DFT results

trigonal Ir2CoAl (space group P3m1) / r²SCAN (remark: doubtful) / C44: 104.2 GPa / VRH Poisson's ratio: 0.262 / isotropic aggregate V_P: 5.450 km/s / S-wave velocity of the polycrystalline material: 3.094 km/s / Debye temperature Θ_D from the average sound velocity: 430.4 K
hexagonal CoNiGe (space group P-62m), (10-10) surface plane, 11.4 Å thick film / PET-OMat-S (machine-learned potential) / surface energy γ: 1.8 J m-2
Ir2Ni, (001)-oriented film, film thickness ~12 Å, {110}-oriented with respect to the parent cubic axes, Pd in place of the outermost Ir / rev-vdW-DF2 / work function Φ: 4.3 eV
orthorhombic Cd2ZnS2Te (space group Imm2), (010) surface plane, 6.3 Å thick film / HSE06 / computed E_g^dir: 1.825 eV
NbPd2, (010)-oriented film, ca. 10 Å thick / mBEEF / computed E_gap: 0.0 eV
rhombohedral CoPdNi2 (space group R3m), (11-20) surface plane, 5.1 Å thick film / HSE06 / computed E_gap: 0.0 eV
Fe2IrRh6 (space group C2/m), (001) surface, 6.4 Å film / r2SCAN+rVV10 / computed E_gap: 0.0 eV
HNiOCl (space group Cm), Au substituting for Ni, 1 in 9 / r²SCAN (remark: doubtful: it includes the strain energy of another functional's geometry) / substitution energy: 3.4 eV
tetragonal LuAg4 (space group I4/m), (100) surface plane, 9.9 Å thick film / r²SCAN / surface energy γ: 1.4 J m-2
hexagonal Zr4ZnGaC2 (space group P-6m2), (11-20) surface plane, 4.9 Å thick film / LDA / D(E) averaged from about 0.2 eV below to about 0.2 eV above E_F: 0.904 states/eV per atom
tetragonal Zr2CoZn (space group P4/mmm), niobium incorporated on the zirconium sublattice, substitution level 1/16 / PBEsol / a: 3.207 Å / lattice parameter c: 6.458 Å / avg. dopant–NN distance (14 neighbors): 2.924 Å / per-atom volume change ΔV/V_0: -0.722 %
TiW (space group Pmmn), neutral Ti-on-W antisite (next to 12 Ti and 2 W), 32-atom cell / r²SCAN / D(E) averaged from about 0.4 eV below to about 0.4 eV above E_F: 1.150 states/eV per atom